First-principles data

HSE run on Si4N4SO (Cm) finished: calculated band gap = 6.06 eV
HSE run on CoCuO₂ delafossite finished: calculated band gap = 2.39 eV
HSE run on Cu₄AgCo (C2/m), 2 + 2 superlattice finished: calculated band gap = 0.00 eV
HSE12s run on NbTaS₄ (P3̄m1), 1 + 1 superlattice finished: calculated band gap = 0.00 eV